[r²SCAN+D4] monoclinic ordered In₀.₅Ga₀.₅Se (Pm, #6), Zn substituting for Ga (Zn_Ga) (site 3 of 4), sublattice concentration 1/8 (remark: doubtful: it includes the strain energy of another functional's geometry): substitutional energy = 0.65 eV
[PBEsol] NiIr3 (Pm-3m): unscreened plasma energy averaged over polarisation directions = 7.207 eV, orientation-averaged ρλ product = 4.830 10⁻¹⁶ Ω m², mixing energy relative to Ir and Ni in the Fm-3m structure = 102.0 meV atom⁻¹, ν_VRH = 0.285, polycrystalline longitudinal elastic wave velocity v_l = 5.353 km/s, polycrystalline transverse sound velocity = 2.934 km/s
[PBEsol] anatase TiO₂ (I4₁/amd, #141), (110) surface, film 9.3 angstroms in thickness: ionisation energy = 6.74 eV [measured: TiO2 (anatase, I41/amd): ionisation energy 7.3 eV (valence band maximum relative to vacuum)]
[PET-OMat-S (machine-learned potential)] orthorhombic Li₂Ga₂TeSe₃ (Fmm2, #42): K_0 = 35 GPa